When zinc-blende InAs (F-43m) is calculated with SOGGA, the calculated gap between filled and empty levels is 0.000 eV. We ran HLE17 on neutral antisite Ti on the Ru sublattice (site 2 of 3) in rhombohedral Ru3 Sb2 Ti2 (R3m, no. 160) (periodic cell with 28 atoms) and found that its calculated gap between filled and empty levels is 0.000 eV. When an Al atom occupying a Pb lattice site in scrutinyite (lead(IV) oxide) (substituted fraction x = 1/8) is calculated with DFT-PBEsol, the calculated gap between filled and empty levels is 0.000 eV. When a neutral O-site vacancy (3-fold site) in orthorhombic Mg1 O6 Pd3 (Cmmm, no. 65) (periodic cell with 40 atoms) is calculated with DFT (LDA), the calculated gap between filled and empty levels is 0.089 eV. We ran rev-vdW-DF2 on a S atom occupying a Te lattice site in tetragonal Ga2 Sn1 Te1 (I4̄2d, no. 122) (substituted fraction x = 1/10) (remark: doubtful: the k-points may have missed a band edge, or a crossing of bands) and found that its calculated gap between filled and empty levels is 0.053 eV. We ran DFT (LDA) on monoclinic Ge1 S1 Sn1 Te1 (Pm, no. 6) and found that its calculated gap between filled and empty levels is 0.000 eV. When a N atom occupying an O lattice site (site 1 of 4) in orthorhombic Mg1 O4 Zn3 (Pmc2₁, no. 26) (12.5% N substitution) is calculated with DFT-HSE06, the calculated gap between filled and empty levels is 0.000 eV. When a neutral Cs-site vacancy in rhombohedral Cl6 Cs2 Ti1 Tl1 (R3̄, no. 148) (periodic cell with 30 atoms) is calculated with r2SCAN50, the calculated gap between filled and empty levels is 3.551 eV, the net spin moment of the cell is 2 μB and the largest spin moment on one atom is 0.903 μB. When Ge substituting for Bi (site 1 of 2) in BiAs2S4 (P1) (1 in 4) is calculated with DD-r2SCANH, the calculated gap between filled and empty levels is 0.896 eV, the net spin moment of the cell is 1 μB and the largest spin moment on one atom is 0.177 μB. When a Ge atom occupying an In lattice site in inverse perovskite Ti₃InN (12.5% Ge substitution) is calculated with DFT-HSE06, the calculated gap between filled and empty levels is 0.000 eV. When triclinic Sb2 Se1 Te2 (P1̄, no. 2) is calculated with rVV10, the calculated gap between filled and empty levels is 0.061 eV. When a neutral Co-site vacancy in hexagonal Au1 Co1 O2 (P6₃/mmc, no. 194) (periodic cell with 32 atoms) is calculated with DFT-r2SCAN (remark: doubtful: the moment doesn't fit the electron count, so bands are partly filled on this k-mesh), the calculated gap between filled and empty levels is 0.000 eV. We ran HSE12s on an O atom occupying a F lattice site (site 3 of 3) in monoclinic B2 F8 V1 (C2/m, no. 12) (12.5% O substitution) and found that its calculated gap between filled and empty levels is 4.862 eV, its net spin moment of the cell is 2 μB and its largest spin moment on one atom is 1.604 μB. We ran CAM-B3LYP on a neutral Al-site vacancy in tetragonal Al2 Sr1 Te4 (I422, no. 97) (periodic cell with 28 atoms) and found that its calculated gap between filled and empty levels is 2.223 eV, its net spin moment of the cell is 1 μB and its largest spin moment on one atom is 0.318 μB. When the neutral Cu interstitial in tetragonal Mg4 Rb1 Sb3 (P4/mmm, no. 123) (periodic cell with 32 atoms) is calculated with DFT-PBEsol, the calculated gap between filled and empty levels is 0.000 eV and the calculated widest gap near the Fermi level is 0.274 eV. When an O atom occupying a S lattice site in rhombohedral GeS (germanium monosulfide) (R3m, no. 160) (substituted fraction x = 1/16) is calculated with DFT-PBEsol, the calculated gap between filled and empty levels is 0.000 eV.